Calculated properties

[MS1] triclinic KCN6O2 [P-1], (010) surface plane, t_film = 12.1 Å: ionisation energy = 6.75 eV
[HSE06] rhombohedral yttrium orthoscandate (YScO3) [R-3], (10-11) surface plane, t_film = 13.6 Å: ionisation energy = 5.58 eV
[HISS] monoclinic NaSnF2Cl [P2_1/m], (110) surface plane, t_film = 10.0 Å: ionisation energy = 6.90 eV
[HSE06] GaAlSe3, neutral Al vacancy in a sheet, 60-atom cell (remark: doubtful): ionisation energy = 6.26 eV
[HSEsol] Ca2PbBr6, S on the Br site (next to 1 Ca and 2 Pb) in a sheet, site fraction 1/18: ionisation energy = 7.23 eV
[r2SCAN] MgZn3Te4, (11-20) film, about 11 Å thick: ionisation energy = 5.60 eV
[PBEsol] CaScCuSe3 [P21/m], (001) surface, 16.9 Å film: ionisation energy = 4.88 eV
[HSE06+D3(BJ)] trigonal manganese(II) fluorosulfate (MnS2O6F2) [P-3], freestanding sheet, 3-layer: ionisation energy = 7.92 eV
[rev-vdW-DF2] fergusonite lutetium orthoniobate [C2/c], (010) surface plane, t_film = 16.2 Å: ionisation energy = 7.39 eV
[PBEsol] orthorhombic KTlCu2Cl4 [I222], (010) surface plane, t_film = 14.7 Å: ionisation energy = 5.79 eV
[LAK] SbTeCl, neutral Sb vacancy in a sheet, 36-atom cell (remark: doubtful): ionisation energy = 5.29 eV
[r²SCAN+SOC] hexagonal BaAgP [P6_3/mmc], (11-20) surface plane, t_film = 8.9 Å: ionisation energy = 3.30 eV
[r2SCAN] GaN, (110) film, about 8 Å thick, with Al for the outermost Ga: ionisation energy = 4.66 eV
[HSE06] triclinic Ca3SiO4Br2 [P-1], (010) surface plane, t_film = 14.6 Å: ionisation energy = 6.93 eV
[HSE06] orthorhombic BeZn4Se3Te2 [Imm2], (100) surface plane, t_film = 8.1 Å: ionisation energy = 5.84 eV
[PBEsol] CsCl2 [C2/m], (010) surface, 7.1 Å film: ionisation energy = 5.10 eV
[PBEsol] rhombohedral SnZrBr6 [R-3], (11-20) surface plane, t_film = 17.1 Å: ionisation energy = 6.46 eV
[r²SCAN+rVV10] tetragonal In3Ga2As2Sb3 [I-4m2], (100) surface plane, t_film = 8.7 Å: ionisation energy = 4.70 eV
[r2SCAN] tetragonal Cs3H2F [I4/mmm], (110) surface plane, t_film = 6.1 Å: ionisation energy = 3.15 eV
[N12-SX] orthorhombic GaAl4P4As [Imm2], (100) surface plane, t_film = 7.8 Å: ionisation energy = 6.01 eV
[r2SCAN] InGa4P5 [I-4m2], (100) surface, 7.8 Å film: ionisation energy = 5.46 eV
[r2SCAN] PtSnSe, (100) film, about 9 Å thick, with Si for the outermost Sn: ionisation energy = 5.09 eV
[HLE17] monoclinic In2Sb4Te9 [Cm], freestanding sheet, 1 monolayer (remark: doubtful): ionisation energy = 6.43 eV
[r²SCAN+SOC] SrAs [P-6m2], (11-20) surface, 9.6 Å film: ionisation energy = 2.35 eV
[PBEsol] Li2TlAsI6, slab model of the (11-20) surface, roughly 11 angstroms thick, using the ordered phase's crystallographic axes: ionisation energy = 6.09 eV
[r2SCAN] monoclinic KAs2 [C2/m], (110) surface plane, t_film = 13.7 Å: ionisation energy = 3.99 eV
[rMS-RPBEl] orthorhombic PbBrI [Pnma], (010) surface plane, t_film = 11.2 Å: ionisation energy = 6.53 eV
[HSE06+D3(BJ)] monoclinic HfTiPt2Se8 [C2], freestanding sheet, 1 monolayer (remark: doubtful: the result may have an error that comes from the set-up or the analysis): ionisation energy = 5.89 eV
[r2SCAN] orthorhombic Mg2CdS3 [Fdd2], (010) surface plane, t_film = 18.1 Å: ionisation energy = 6.60 eV
[PBEsol] monoclinic RuSeTe [P2_1/c], (001) surface plane, t_film = 12.3 Å (remark: doubtful: this method may have relaxed the cell to another structure than the given one): ionisation energy = 4.53 eV
[AM05] rhombohedral InGa3PAs3 [R3m], (11-20) surface plane, t_film = 8.1 Å: ionisation energy = 4.96 eV
[r2SCAN] KHg2AlS4 [I222], (010) surface, 11.2 Å film: ionisation energy = 6.50 eV